Q: What does TASK give for H_i in the interface region of Al2O3 on In-terminated InAs(001) (2.0 Å into the InAs from interface 2, the lower cation-terminated (001) face of InAs against Al2O3, bonded to 1 As at charge +1, bonded to 1 In at charge -1) (remark: one site in one model; shallow levels aren't counted; includes a wider rearrangement of the stack)?
A: The stable charge state q for EF anywhere in the InAs band gap is 1 e.

Q: What does DFT-PBEsol give for the solute Pb on the (111) surface of Cu (Fm-3m) (unreconstructed, with the A step (close-packed, with a square microfacet), on the vicinal (557) surface with terraces 12.4 Å wide, one Pb per 7.6 Å of step, with Pb in place of a step-edge Cu atom)?
A: The z − z(unrelaxed step edge) is 0.43 Å, the lateral position relative to the bulk-terminated step edge (lower-terrace side positive) is 0.22 Å and the nearest Pb–Cu separation is 2.65 Å.

Q: What does binary-encounter-Bethe (BEB) theory on G0W0 levels//ωB97X-D3(BJ) give for gaseous Et2S2 (name: diethyl disulfide) (remark: not checked against measurements)?
A: The total electron impact ionisation cross-section at 70 eV is 20.2 Å², the total electron impact ionisation cross-section at 100 eV is 19.2 Å², the total electron impact ionisation cross-section at 200 eV is 14.7 Å², the total electron impact ionisation cross-section at 500 eV is 8.37 Å² and the total electron impact ionisation cross-section at 1000 eV is 5.01 Å².

Q: What does rev-vdW-DF2 give for the band of the N-H stretch of hydrogen-bonded NH bonded to three Ti (2 modes per cell) at the reacting site after the step N-H* + MoO2Cl2 → N-MoO2Cl* + HCl on NH-terminated TiN(111), with NH occupying all the next-layer N sites (0.9 nm² per periodic cell) (remark: an idealized termination; the product may have lower forms)?
A: The average bond length for the stretching mode is 1.028 Å.

Q: What does RPBE on rescaled rev-vdW-DF2 geometries give for an adsorbed Cl atom on CoAl(110) with mixed Al–Co termination (Cl coverage 1.5 atoms/nm², lowest-energy site) (remark: the same calculation in rev-vdW-DF2 missed its lab check on pure metals)?
A: The Cl adsorption energy relative to gas-phase HCl − ½ H2, negative when exothermic is -1.04 eV.

Task: estimate the HSE06 ΔSCF on r²SCAN+rVV10 geometries result for a Cl atom (in ClOP; bonded to P) of the adsorbed product of the step O-H* + O-POCl2* → (O)2POCl* + HCl (earlier: POCl3 binds at O-H and loses Cl as HCl) on OH-terminated amorphous SiO2 (4.1 OH nm⁻²) (0.69 nm⁻² coverage) (remark: its lab check passed, but had no case like this; one small patch, and a learned potential made the glass; the surface is metastable, as it has a lower form; the product may have lower forms).
Answer: binding energy Eb of the chlorine 2p3/2 level with respect to the vacuum level of the surface without adsorbates (calibrated to one measured line) 206.67 eV

Task: estimate the r²SCAN molecular dynamics result for the recoil ejection of HfF from the surface of hydroxylated monoclinic HfO2(001), with 7.6 bridging OH per nm², then modified (OH replaced by F: 5.7 per nm²) (collective outward surface-normal recoil of 16.4 eV on HfF with its co-shared ligands, 4 Hf-O, 1 Hf-F and 1 F-Hf substrate bonds, Hf 1.16 Å below the highest atom, 1.06 nm² cell, 0 K, one trajectory, ejecta = kicked atoms and ligands that came along, less those that separated) (remark: may be off, as the trajectory didn't conserve energy well).
Answer: upward displacement of the departing fragment at t = 161.8 fs 3.51 Å and upward displacement of the departing fragment at t = 223.3 fs 4.00 Å

Task: estimate the hybrid DFT (HSE06) result for Se on Si's site next to interstitial Ni in diamond cubic Si (Fd-3m) (net spin 0 μB at charge +2 and 1 μB at charge +1) (remark: such values missed their lab check).
Answer: energy released on relaxing charge state +2 from the equilibrium geometry of charge state +1 to its own 0.06 eV, dimensionless Huang–Rhys coupling constant S for the defect relaxing in charge state +2 from its charge +1 geometry 3.0, ħω_eff, charge state q = +2, along the +2/+1 configuration coordinate 19 meV, energy released on relaxing charge state +1 from the equilibrium geometry of charge state +2 to its own 0.05 eV, dimensionless Huang–Rhys coupling constant S for the defect relaxing in charge state +1 from its charge +2 geometry 3.3 and ħω_eff, charge state q = +1, along the +2/+1 configuration coordinate 16 meV